an O vacancy with added H and Cl near the interface of SiO2 on Si(001) (model 2), 0.8 Å into the Si from interface 1 / hybrid DFT (HSE06) (remark: one site in one model; not checked against measurements) / passivation reaction energy (negative if exothermic) exchanging atoms with H2 molecules and Cl2 molecules (Fermi level at mid-gap of Si): -0.93 eV / passivation reaction energy (negative if exothermic) from HCl (Fermi level at mid-gap of Si): 0.05 eV